DFT results

With PBE, we obtain for aktashite (Cu6Hg3As4S12) (remark: doubtful: the gap is so narrow that the bands may be inverted) a hole effective mass (harmonic mean over directions) of 0.209 m_0. Calculations on Pb2ZrTiO6 (P4/mmm) with PBEsol yield a hole effective mass (harmonic mean over directions) of 0.432 m_0.